We ran DFT (PBEsol) on ordered Si0.5Ge0.5O2 [Cmmm] (ε_biax = -1.5% in the (001) plane) and found that its static dielectric constant is 11.
We ran PET-OMAD-S (machine-learned potential) on Au1 O2 V1 [R-3m] (remark: without LO-TO splitting) and found that its highest zone-center phonon is 644 cm⁻¹.
We ran DFT (PBE) on Al7 Co2 Cu4 Ni2 [P3m1] (ε_biax = -3.6% in the (0001) plane) and found that its strain normal to the (0001) plane is 2.251 %.
When ZrOSe [F-43m] is calculated with r2SCAN meta-GGA, the formation energy is -1.7 eV per atom.
When Cl1 Sb1 Sn1 [P3m1] (external pressure of 6 GPa) is calculated with rVV10 (remark: doubtful), the density of states within about 0.2 eV of the Fermi level is 0.320 states/eV per atom.
When KMgH3 [Pm-3m] (+0.75% biaxial strain in the (001) plane) is calculated with DFT (PBE), the lowest optical phonon at the zone centre (negative if imaginary) is 179.0 cm⁻¹.
We ran DFT (PBEsol) on Cd3 Hg3 S5 Se1 [P3m1] and found that its volume is 26 Å³ per atom.
When Cr1 Cu1 F6 Zn1 [P-31c] is calculated with PBE+U, the magnetic moment is 0.3 μB per atom.
When As1 Nb3 P3 Ta1 [Cm] (ε_biax = +3% in the (001) plane) is calculated with DFT (PBEsol), the lattice constant a is 12.21 Å, the lattice constant b is 3.453 Å, the lattice constant c is 6.545 Å, the density is 7.894 g/cm³, the mean distance to the nearest neighbour is 2.543 Å and the shortest distance from Ta to its first shell of neighbours is 2.541 Å.
When Pb3 Se1 Si1 [P3m1] is calculated with DFT (PBE), the lowest optical phonon at the zone centre (negative if imaginary) is 15.26 cm⁻¹.
We ran r2SCAN meta-GGA on half-Heusler YPdBi [F-43m] and found that its bulk modulus is 86 GPa.
When Al2 B2 N3 Sb1 [Amm2] is calculated with DFT (PBE), the lattice constant a is 2.928 Å, the lattice constant b is 7.746 Å, the lattice constant c is 10.25 Å, the density is 3.418 g/cm³, the mean distance to the nearest neighbour is 1.670 Å and the shortest distance from Sb to its first shell of neighbours is 2.497 Å.
When Ba1 O3 Pd1 Sr1 [Imm2] is calculated with DFT (PBEsol), the lattice constant a is 3.702 Å, the lattice constant b is 4.015 Å, the lattice constant c is 12.98 Å, the density is 6.527 g/cm³, the mean distance to the nearest neighbour is 2.204 Å and the shortest distance from Ba to its first shell of neighbours is 2.587 Å.
When Hf2 N5 Nb1 Ti2 [R3m] (ε_biax = -0.5% in the (0001) plane) is calculated with PET-OMat-S (machine-learned potential), the energy relative to the unstrained cell is 0.674 meV/atom and the mean in-plane stress, positive in tension is -2.047 GPa.
We ran WC on cubic zirconium mononitride and found that its density of states within about 0.2 eV of the Fermi level is 0.332 states/eV per atom and its mean Fermi velocity is 10.22 10⁵ m/s.
We ran DFT (PBEsol) on Ge3 Si2 Zr1 [I-4m2] and found that its formation energy is 0.2 eV per atom.